Am2FeSbO7 (Imma) | r2SCAN+U | magnitude of the Fe spin magnetic moment with spin-orbit coupling: 4.03 μB | magnitude of the Am spin magnetic moment with spin-orbit coupling: 5.17 μB | total spin moment M_spin with spin–orbit coupling (SOC): 11.69 μB per formula unit
NpLaSr2O6 (P21/c) | r2SCAN+U | magnitude of the Np spin magnetic moment with spin-orbit coupling: 1.71 μB
Rb2BaNpS4 (P2/m) | r2SCAN+rVV10 | magnitude of the Np spin magnetic moment with spin-orbit coupling: 2.80 μB | total spin moment M_spin with spin–orbit coupling (SOC): 2.87 μB per formula unit
Pu2CrCs2Se6 (C2/m) | r2SCAN+rVV10 | magnitude of the Cr spin magnetic moment with spin-orbit coupling: 3.01 μB | magnitude of the Pu spin magnetic moment with spin-orbit coupling: 4.33 μB | total spin moment M_spin with spin–orbit coupling (SOC): 11.72 μB per formula unit
CrMn3Te8 (R-3m) | r2SCAN+rVV10 | magnitude of the Mn spin magnetic moment with spin-orbit coupling: 3.57 μB | magnitude of the Cr spin magnetic moment with spin-orbit coupling: 2.99 μB | magnitude of the Te spin magnetic moment with spin-orbit coupling: 0.20 μB | total spin moment M_spin with spin–orbit coupling (SOC): 11.77 μB per formula unit
RuCu3Tl2F12 (C2/m) | r2SCAN meta-GGA | magnitude of the Cu spin magnetic moment with spin-orbit coupling: 0.76 μB | magnitude of the Ru spin magnetic moment with spin-orbit coupling: 1.17 μB | total spin moment M_spin with spin–orbit coupling (SOC): 2.99 μB per formula unit
VHgSbCl6 (P312) | r2SCAN+U+rVV10 | magnitude of the V spin magnetic moment with spin-orbit coupling: 1.79 μB | total spin moment M_spin with spin–orbit coupling (SOC): 2.00 μB per formula unit
MnSiTe3 (R-3) | r2SCAN+rVV10 | magnitude of the Mn spin magnetic moment with spin-orbit coupling: 4.16 μB | total spin moment M_spin with spin–orbit coupling (SOC): 4.02 μB per formula unit
Cu4Pt7Pd (P-3m1) | r2SCAN meta-GGA | magnitude of the Pd spin magnetic moment with spin-orbit coupling: 0.23 μB | total spin moment M_spin with spin–orbit coupling (SOC): 0.36 μB per formula unit
Pt3IrLa2Ge4 (P-4m2) | r2SCAN meta-GGA | magnitude of the Ir spin magnetic moment with spin-orbit coupling: 0.12 μB | total spin moment M_spin with spin–orbit coupling (SOC): 0.24 μB per formula unit
Al3PuB4O12 (C2) | r2SCAN meta-GGA | magnitude of the Pu spin magnetic moment with spin-orbit coupling: 4.27 μB | total spin moment M_spin with spin–orbit coupling (SOC): 4.85 μB per formula unit
Ni9FeHf2 (P4/mmm) | r2SCAN meta-GGA | magnitude of the Fe spin magnetic moment with spin-orbit coupling: 3.32 μB | total spin moment M_spin with spin–orbit coupling (SOC): 5.42 μB per formula unit
BiInTi6 (Pm-3) | r2SCAN meta-GGA | magnitude of the Ti spin magnetic moment with spin-orbit coupling: 0.79 μB | total spin moment M_spin with spin–orbit coupling (SOC): 6.76 μB per formula unit
AuPd7Mn4 (P-1) | r2SCAN meta-GGA | magnitude of the Mn spin magnetic moment with spin-orbit coupling: 4.14 μB
IrNi3 (Cmmm) | r2SCAN meta-GGA | magnitude of the Ir spin magnetic moment with spin-orbit coupling: 0.36 μB | total spin moment M_spin with spin–orbit coupling (SOC): 2.42 μB per formula unit
UNaIBr4 (C2/m) | r2SCAN+U | magnitude of the U spin magnetic moment with spin-orbit coupling: 1.84 μB
Pb2CoNpO8 (Cmmm) | r2SCAN+U | magnitude of the Co spin magnetic moment with spin-orbit coupling: 2.61 μB | magnitude of the Np spin magnetic moment with spin-orbit coupling: 0.96 μB
UBr2F2 (C2/m) | r2SCAN+rVV10 | magnitude of the U spin magnetic moment with spin-orbit coupling: 1.63 μB | total spin moment M_spin with spin–orbit coupling (SOC): 1.91 μB per formula unit
PuLiRb2F6 (Fm-3m) | r2SCAN+U | magnitude of the Pu spin magnetic moment with spin-orbit coupling: 4.20 μB | total spin moment M_spin with spin–orbit coupling (SOC): 4.86 μB per formula unit
CoFr2S2 (Ibam) | r2SCAN+rVV10 | magnitude of the Co spin magnetic moment with spin-orbit coupling: 2.27 μB
LiTlCoF6 (P42nm) | r2SCAN+U | magnitude of the Co spin magnetic moment with spin-orbit coupling: 2.64 μB
KBeVTe3 (P21/m) | r2SCAN+rVV10 | magnitude of the V spin magnetic moment with spin-orbit coupling: 2.09 μB | total spin moment M_spin with spin–orbit coupling (SOC): 2.02 μB per formula unit
Pt9Cr2Sb (P4/mmm) | r2SCAN meta-GGA | magnitude of the Cr spin magnetic moment with spin-orbit coupling: 3.17 μB | total spin moment M_spin with spin–orbit coupling (SOC): 6.54 μB per formula unit
Co3Pu4Ce (P4/mbm) | r2SCAN meta-GGA | magnitude of the Pu spin magnetic moment with spin-orbit coupling: 4.44 μB | total spin moment M_spin with spin–orbit coupling (SOC): 0.34 μB per formula unit